Calculated properties

At the r2SCAN level, PdZr8As4Te8 in R-3m shows a volumetric mass density of 6.74 g/cc, an energy relative to competing phases of 21 meV per atom, a cohesive energy Ec of 4.90 eV/atom and a N(EF) of 0.42 per eV per atom.
At the HSEsol level, FeGe16Si6O44(PO4) in C2 shows a calculated electronic band gap of 4.6 eV.
At the r2SCAN level, LiRhZnSn in F-43m shows a shear modulus G of 37 GPa and a tensile modulus of 99 GPa.
At the r2SCAN level, ScSeS in P-1 shows a static relative permittivity of 19.
According to r2SCAN, Hf2Ni3Si4 in Cmce has a shear modulus G of 105 GPa and a tensile modulus of 266 GPa.
At the r2SCAN level, the (01-12) face of calcium niobium oxide (Ca7Nb2O12) in R32 (remark: on (01−12), nearest to Ca and O) shows an energy barrier for H2 dissociation from the molecularly adsorbed state (r²SCAN) of 0.07 eV and an energy of the H2 dissociation transition state with the r2SCAN functional of -0.11 eV.
According to r2SCAN, hafnium zirconium fluoride (HfZrF8) in C2 has a shear modulus G of 84 GPa and a tensile modulus of 211 GPa.
At the the study of a defect (r2SCAN+rVV10, against HSE06's band edges) level, interstitial H in BaDyCuTe3 in Cmcm shows a defect formation enthalpy at mid-gap EF under the growth conditions most favourable to the defect of 1.95 eV and a ΔE_form(H_i, q = +1) at the VBM of 1.39 eV.
At the r2SCAN+U level, copper vanadium oxide (Cu2VO3) in Pccm shows a volume of 14 Å³ per atom.
According to harmonic phonons (r2SCAN, with PBEsol+U's Born charges), BaPd7ClF15 in R3 has a lowest Γ-point optical phonon frequency (r2SCAN, negative if imaginary) of 53 cm-1, a highest q = 0 phonon frequency from the analytic part of the r2SCAN dynamical matrix of 450 cm-1, a lowest wavenumber of the cell-doubling phonons calculated with r2SCAN (negative if imaginary) of 37 cm-1, a softest unstable phonon frequency calculated with the r2SCAN functional (negative, or 0 if there is none) of 0 cm-1, an ω_max (r2SCAN) of 486 cm-1 and a mean phonon wavenumber at the r²SCAN level of 223 cm-1.
According to HSE06, calcium dysprosium tantalum oxide (Ca2DyTaO6) in Pc (remark: 4f levels left out) has a calculated smallest valence-to-conduction band separation at the same k-point of 6.21 eV.
According to r2SCAN, Ce3Si6N11 in P4bm has a total magnetic moment per atom of 0.1 Bohr magnetons per atom.
According to r2SCAN+rVV10, Rb2ZnBeFeTe4 in C2/c has a volume of 30 Å³ per atom.
According to r2SCAN, the Ti-Ga-Sn compound Ti15Ga5Sn4 in I4/mcm has a volumetric mass density of 6.13 g/cc, an energy relative to competing phases of 8 meV per atom, a cohesive energy Ec of 4.53 eV/atom and a N(EF) of 0.65 per eV per atom.
According to r2SCAN, the (112) surface of Sr2Pd2Zn in Immm has an E_vac − EF of 2.8 eV.
According to the study of adsorption in HSE06 (starting from r2SCAN's structures), the (100) face of thallium samarium molybdenum oxide (TlSmMo2O8) in P4/nnc has a ΔE_ads(OH) at the HSE06 level of 2.34 eV.